DFT results

Compound; Symmetry; System; Theory; Result; experiment
(010) W5Mo surface; Cmmm; d_slab = 6.7 Å; PET-MAD-S 1.6 (machine-learned potential); surface energy 3.44 J/m²; -
tetragonal SnO; -; ultrathin sheet, 4-layer stack; DFT-LDA; ionization potential 4.49 eV; SnO (P4/nmm): ionisation energy 4.65 eV (film, p-type, measured in air, photoelectron spectroscopy in air)
(100) YMnSi surface; P4/nmm; d_slab = 9.7 Å; DFT (PBE); work function 3.11 eV; -
WC; -; (11-20) film, about 9 Å thick, with P for the outermost C; optB88-vdW; density of states within about 0.2 eV of the Fermi level 0.538 states/eV per atom; -
TaNb2N3; P-6m2; neutral Ta-on-Nb antisite (Ta_Nb), 24-atom simulation cell, with respect to the elemental phases; DFT (PBEsol); defect formation energy 0.03 eV; -
HfZrGe2O8; I-4; neutral vacant Ge site (Va_Ge) (site 1 of 2), 24-atom supercell; PBE0@PBE; "calculated widest gap near the Fermi level 3.396 eV; calculated gap between filled and empty levels 2.657 eV; net spin moment of the cell 4 μB; largest spin moment on one atom 0.427 μB"; -
orthorhombic PtSi; -; Pd incorporated on the Pt sublattice (Pd_Pt), 12.5% Pd doping, -2% biaxial strain in the (001) plane; DFT (PBEsol); density of states within about 0.4 eV of the Fermi level 0.250 states/eV per atom; -
(110) Al2Ru surface; Fm-3m; d_slab = 6.1 Å; DFT-LDA; work function 4.67 eV; -